DFT results

Zr2InC MAX phase [P63/mmc], (11-20) surface, film thickness 8.3 Å
functional: DFT-LDA
electron work function: 3.39 eV